Simulation summary

1. GeSi2O6 (C2/c), fluorine-on-oxygen substitution (FO), site 8f at 0.11 0.12 0.55, in the growth that favours it most: r2SCAN with HSE06 band edges formation energy with Fermi level at valence band top (charge +1) -2.12 eV, formation energy with Fermi level at valence band top (charge 0) 1.82 eV, formation energy with Fermi level at valence band top (charge -1) 6.23 eV